Simulation summary

At the r2SCAN+rVV10 level, the ScPt(110)/CoCr2O4(110) interface shows a minimum distance across the interface d_min of 1.89 Å and an interface dipole Δ of -0.563 eV. According to r2SCAN+rVV10, the Dy(10-10)/SrMg2Sb2(10-11) interface has a minimum distance across the interface d_min of 3.02 Å and an interface dipole Δ of 0.573 eV. According to r2SCAN+rVV10, P21/m Nb2Se3(10-1) on Fm-3m TbN(100) has a minimum distance across the interface d_min of 2.91 Å and an interface dipole Δ of 1.28 eV. At the r2SCAN+rVV10 level, the CuSe2(010)/La2O2Te(103) interface shows a minimum distance across the interface d_min of 2.71 Å and an interface dipole Δ of 0.952 eV. According to r2SCAN+rVV10, Fm-3m Ag(110) on Pm-3m BaZrO3(100), fit 2 has a minimum distance across the interface d_min of 2.37 Å and an interface dipole Δ of 1.25 eV. At the r2SCAN+rVV10 level, the WC(10-10)/cubic PbTiO3(100) interface, coincidence cell 2 shows a minimum distance across the interface d_min of 1.38 Å and an interface dipole Δ of 0.652 eV. At the r2SCAN+rVV10 level, the Hf3Al3C5(0001)/YScO3(001) interface shows a minimum distance across the interface d_min of 1.77 Å and an interface dipole Δ of 1.37 eV. At the r2SCAN+rVV10 level, the Ag(110)/NdCuS2(001) interface shows a minimum distance across the interface d_min of 2.42 Å and an interface dipole Δ of -0.0844 eV.